a largely disordered RuZr gate on amorphous HfO₂, with 2 O/nm² at the interface was studied in r²SCAN (remark: a learned potential made the glass), where its vacuum work function of the separated metal slab equals 3.643 eV and its unrelaxed work of separation equals 4.001 J m⁻².
a crystalline W₃AlC₄ gate on amorphous ZrO₂, with 4.5 O/nm² at the interface was studied in r²SCAN (remark: a learned potential made the glass), where its vacuum work function of the separated metal slab equals 5.284 eV.
W3Bi on amorphous HfO2 was studied in r²SCAN (remark: a learned potential made the glass), where its vacuum work function of the separated metal slab equals 4.080 eV and its unrelaxed work of separation equals 0.374 J m⁻².
Within r²SCAN, a crystalline Re₃Cr gate on amorphous Al₂O₃, with 7 O/nm² at the interface (remark: a learned potential made the glass) is found to have a vacuum work function of the separated metal slab of 5.625 eV and an unrelaxed work of separation of 1.584 J m⁻².